First-principles data

| compound | symmetry | case | method | remark | result | measured |
|---|---|---|---|---|---|---|
| Ag2PbSiS3Se | P1 | - | HISS | - | lowest optical phonon at the zone centre (negative if imaginary) 22.83 cm⁻¹ | - |
| Au2CdF8 | C2/m | - | optB88-vdW | - | lowest optical phonon at the zone centre (negative if imaginary) -35.69 cm⁻¹ | - |
| In2BaO2 | I41/amd | at the lattice parameters of BaAu2O2 | HSE06 | - | lowest optical phonon at the zone centre (negative if imaginary) -344.3 cm⁻¹ | - |
| Sn3TiS8 | R-3m | - | PET-MAD-S 1.6 (machine-learned potential) | - | lowest optical phonon at the zone centre (negative if imaginary) 58.80 cm⁻¹ | - |
| Pd2ZrSr | P4/mmm | (001) in-plane biaxial strain of -1.5% | HSE06 | - | lowest optical phonon at the zone centre (negative if imaginary) 63.20 cm⁻¹ | - |
| LaRbO2 | P63/mmc | at the lattice parameters of KLaO2 | r2SCAN+D4 | - | lowest optical phonon at the zone centre (negative if imaginary) 45.98 cm⁻¹; mean electronic relative permittivity 3.634; long-wavelength refractive index (mean over directions) 1.906; birefringence (extraordinary less ordinary index) -0.150 | - |
| MgScCu2 | Fm-3m | +2% biaxial strain in the (111) plane, other dimensions held | HSE06 | - | lowest optical phonon at the zone centre (negative if imaginary) 77.95 cm⁻¹ | - |
| Fe3PtMn2 | Cmmm | - | MACE-MPA-0 (machine-learned potential) | - | lowest optical phonon at the zone centre (negative if imaginary) 129.2 cm⁻¹ | - |
| wolframite-type nickel(II) molybdate | P2/c | (001) in-plane biaxial strain of -3%, no out-of-plane cell relaxation | PBEsol | not the ground state | lowest optical phonon at the zone centre (negative if imaginary) 125.8 cm⁻¹ | - |
| ZnPtHfMg | F-43m | pressurized to 15 GPa | PBEsol+SOC | - | lowest optical phonon at the zone centre (negative if imaginary) 125.2 cm⁻¹ | - |
| ZnLi2SiS2Te2 | C2 | - | HSE06 | - | lowest optical phonon at the zone centre (negative if imaginary) 72.07 cm⁻¹ | - |
| La2CdAl7 | P4mm | - | PBEsol | - | lowest optical phonon at the zone centre (negative if imaginary) 43.15 cm⁻¹; resistivity from phonons at 300 K (in the basal plane) 35.45 μΩ cm; resistivity from phonons at 300 K (along c) 34.64 μΩ cm; electron-phonon coupling constant λ 0.519; electrons' mean free path at 300 K 4.822 nm | - |
| tantalum tetratelluride | P4/mcc | strained +3.38% in shear between [110] and [001] | BEEF-vdW | - | lowest optical phonon at the zone centre (negative if imaginary) 53.46 cm⁻¹ | - |
| AlGaIn2Se4 | C2 | (001) in-plane biaxial strain of +3% | PBEsol | - | lowest optical phonon at the zone centre (negative if imaginary) 25.35 cm⁻¹; mean electronic relative permittivity 10.09; long-wavelength refractive index (mean over directions) 3.177 | - |
| ordered Cd0.75Zn0.25Se | I-42m | - | MACE-MPA-0 (machine-learned potential) | - | lowest optical phonon at the zone centre (negative if imaginary) 44.81 cm⁻¹ | - |
| BaCaSnO4 | Cmcm | - | PBEsol | - | lowest optical phonon at the zone centre (negative if imaginary) -160.9 cm⁻¹; mean electronic relative permittivity 4.244; long-wavelength refractive index (mean over directions) 2.060 | - |
| Ga4AlP3As2 | R3m | - | MACE-MPA-0+D3(BJ) (machine-learned potential) | - | lowest optical phonon at the zone centre (negative if imaginary) 46.80 cm⁻¹ | - |
| LuBiO3 | R3c | - | PBEsol | - | lowest optical phonon at the zone centre (negative if imaginary) 68.65 cm⁻¹; mean lattice thermal conductivity at 300 K 3.429 W/(m K); lattice thermal conductivity across the c axis at 300 K 3.414 W/(m K); mean lattice thermal conductivity at 300 K with a single isotope of each element 3.429 W/(m K) | - |
| Ca6Ge2O | Fm-3m | at the lattice parameters of Ca6Sn2O | PBEsol | - | lowest optical phonon at the zone centre (negative if imaginary) -71.47 cm⁻¹ | - |
| MgTl2Te4 | R-3m | - | LDA | - | lowest optical phonon at the zone centre (negative if imaginary) 12.42 cm⁻¹ | - |
| CaO2 | Pa-3 | - | LDA | - | lowest optical phonon at the zone centre (negative if imaginary) 111.6 cm⁻¹; mean electronic relative permittivity 3.352; long-wavelength refractive index (mean over directions) 1.831; birefringence (extraordinary less ordinary index) 0.000 | CaO2 (tetragonal, I4/mmm): refractive index 1.895 (at 589 nm) |
| ZrTi2S4Se2 | P3m1 | - | rVV10 | - | lowest optical phonon at the zone centre (negative if imaginary) 24.85 cm⁻¹ | - |
| matlockite-type BaFCl | P4/nmm | - | r2SCAN | - | lowest optical phonon at the zone centre (negative if imaginary) 81.85 cm⁻¹; mean electronic relative permittivity 2.815; long-wavelength refractive index (mean over directions) 1.678; birefringence (extraordinary less ordinary index) -0.012 | refractive index 1.64 (tetragonal, at 589 nm, single index listed) |
| AlHg2KS4 | I222 | pressurized to 1 GPa | PBEsol | - | lowest optical phonon at the zone centre (negative if imaginary) 38.96 cm⁻¹; mean electronic relative permittivity 6.025; long-wavelength refractive index (mean over directions) 2.455 | - |
| RhCsRb2F6 | Fm-3m | - | r2SCAN | - | lowest optical phonon at the zone centre (negative if imaginary) -90.40 cm⁻¹ | - |
| rock-salt strontium monoxide | Fm-3m | (001) in-plane biaxial strain of +0.8% | PBEsol | - | lowest optical phonon at the zone centre (negative if imaginary) 188.0 cm⁻¹; mean electronic relative permittivity 3.880; long-wavelength refractive index (mean over directions) 1.970; birefringence (extraordinary less ordinary index) 0.002 | unstrained SrO (Fm-3m): refractive index 1.87 (at 589.3 nm, 293 K); unstrained SrO (rocksalt, Fm-3m): electronic permittivity 3.46 |
| YNiGa2 | R-3m | - | PET-OMat-S (machine-learned potential) | - | lowest optical phonon at the zone centre (negative if imaginary) 107.9 cm⁻¹ | - |
| Zn3Hg2CdS6 | Pmm2 | - | PET-OMat-S+D3(BJ) (machine-learned potential) | - | lowest optical phonon at the zone centre (negative if imaginary) 21.25 cm⁻¹; mean lattice thermal conductivity at 300 K 2.013 W/(m K); mean lattice thermal conductivity at 300 K with a single isotope of each element 2.065 W/(m K) | - |
| PdNb2 | I4/mcm | (001) in-plane biaxial strain of -1.6% | HSE06 | - | lowest optical phonon at the zone centre (negative if imaginary) 70.03 cm⁻¹ | - |
| TeAsCl | P63mc | -2.4% [1-100] uniaxial strain | rVV10 | - | lowest optical phonon at the zone centre (negative if imaginary) 26.41 cm⁻¹ | - |
| lanthanum orthotantalate | I41/amd | - | HSE06 | - | lowest optical phonon at the zone centre (negative if imaginary) 83.34 cm⁻¹ | - |
| HfSn2GeN4 | Cm | +3% [010] uniaxial strain | r2SCAN+D3(BJ)-ATM | - | lowest optical phonon at the zone centre (negative if imaginary) 82.13 cm⁻¹; mean electronic relative permittivity 8.625; long-wavelength refractive index (mean over directions) 2.937 | - |